Calculated properties

1. tetragonal P42/nmc phase of Hf0.5Zr0.5O2 with Nb substituting on 12.5% of the cation sublattice, charge-balanced by vacancies on 3.12% of the cation sites, stress-free, one quasi-random Zr14Hf13Nb4O64 cell: r2SCAN (remark: the same calculation in r2SCAN+rVV10 missed its lab check; the tetragonal cell is distorted, and is tetragonal only on average; linear only in small fields) mean static dielectric constant at fixed strain 60.2, smallest principal value of εr^S (static) 20.5, intermediate principal value of the clamped static dielectric tensor 51.1, largest principal static εr at constant strain 108.9
2. gaseous As(OH)3, name: trihydroxyarsine: ωB97X-D3(BJ) As Hirshfeld charge 0.45 e, charge on each hydroxyl ligand (Hirshfeld) -0.15 e
3. pristine RuAl(110), surface Ru atom (bonded to 6 Al and 4 Ru, and to Cl of the adsorbate; 0.2 Å above the adsorbate-free surface's top heavy atom; one of 4 alike) beside intact adsorbed MoCl5, coverage 1.00 per nm²: RPBE ΔSCF on r2SCAN+rVV10 geometries (remark: its lab check passed, but had no case like this; at best metastable, as a reacted form is lower) ruthenium 3d5/2 core-electron binding energy shift (ΔCEBE) from the same level in the substrate 0.30 eV
4. gaseous tetrakis(tert-butoxo)hafnium (Hf(OtBu)4), C atom (bonded to 3 H and C; one of 12 alike), isolated molecule: RPBE ΔSCF on r2SCAN+rVV10 geometries (remark: its lab check passed, but lacked some of these elements) C 1s CEBE (vs. vacuum, calibrated to one measured line) 289.99 eV, C 1s CLS relative to C coordinated to 4 H in an isolated CH4 molecule -0.85 eV
5. reaction CHF2I(g) + e⁻ → CHF2⁺(g) + I⁻(g) + e⁻: B2GP-PLYP-D3(BJ)//ωB97X-D3(BJ) (remark: not checked against measurements) minimum energy thermochemically required for the reaction at 0 K 7.93 eV
6. CoSi2 [Fm-3m], isolated 3.01 nm thick (110) slab, 16 atomic layers, 300 K, current along [001]: PBEsol on rescaled r2SCAN geometries (remark: not checked against measurements) ballistic-limit G/W (chemical potential shift Δμ = -0.2 eV) 21.1 G₀/nm, ballistic-limit G/W (chemical potential shift Δμ = -0.1 eV) 21.7 G₀/nm, ballistic-limit G/W (chemical potential shift Δμ = +0.1 eV) 21.6 G₀/nm, ballistic-limit G/W (chemical potential shift Δμ = +0.2 eV) 21.2 G₀/nm
7. Al2SiO5 (amorphous), one Ar atom, at one cell's bottleneck, in a ring of 5 Al and 5 O atoms, centred 1.04 Å from the nearest atom of the undisturbed glass, closest contact Ar to O 2.46 Å, at the transition state: r2SCAN+rVV10 (remark: a learned potential made the glass; bonds of the glass change) Bader charge on Ar -0.06 e, max. atomic displ. (host atoms) 1.71 Å, glass deformation energy E_def 2.35 eV, residual deformation energy of the host after guest removal 1.20 eV
8. amorphous multicomponent oxide with In, Ga and Zn cations in a mole ratio of 5:1:3, O atom (bonded to 2 In, 1 Ga and 1 Zn; 2.48 Å from the defect) at interstitial H (charge -1; as H on metal; nearest metals In at 1.8 Å, Zn at 1.9 Å, In at 2.7 Å, Zn at 2.8 Å and Zn at 3.6 Å): LAK on r2SCAN geometries (remark: such values missed their lab check; a learned potential made the glass; usually not the lowest form at this charge) ¹⁷O quadrupolar coupling constant C_Q -2.72 MHz
9. elementary step CCN* → C2* + N* at the Ni/Si-terminated (111) surface of NiSi: harmonic transition-state theory on RPBE//rev-vdW-DF2 log₁₀ of the forward rate constant kf (s⁻¹) at 200 °C -3.6, log₁₀ of the forward rate constant kf (s⁻¹) at 300 °C -0.6, log₁₀ of the forward rate constant kf (s⁻¹) at 400 °C 1.6, log10 of the backward rate constant in site⁻¹ s⁻¹ at 300 °C and unit coverages 1.1
10. Zn2SnO4 [P4122], interstitial Mg, with the pure elements as reservoirs: rev-vdW-DF2 with HSE06 band edges (remark: a lower state may be missing; the guest may have taken a host atom's site; not checked against measurements) midgap formation energy -3.14 eV, equilibrium charge state for a mid-gap Fermi level 2 e
11. gaseous TiCl(NMe2)2, name: chlorobis(dimethylamido)titanium: ωB97M-V//ωB97X-D3(BJ) (remark: a ground state's spin is unsure) Ti 3d character of the excess-electron orbital in the relaxed anion 91 %, r_rms of the extra electron's orbital in the relaxed anion 1.2 Å
12. indium gallium oxide (amorphous, 3 In per 1 Ga), Ga atom (bonded to 4 O; 3.82 Å from the defect) at an O vacancy (charge 0; the missing O was bonded to 3 In and 1 Ga; nearest metals In at 1.9 Å, In at 2.2 Å, In at 2.5 Å, Ga at 3.1 Å and Ga at 3.5 Å): HSE06 on r2SCAN geometries (remark: such values missed their lab check; a learned potential made the glass; it may ionize in a larger cell; includes a lasting rearrangement of the glass) NQCC C_Q for Ga-71 -9.0 MHz